First-principles data

* Ca2Ta2O6F (Fd-3m): PBEsol energy of formation -3.10 eV per atom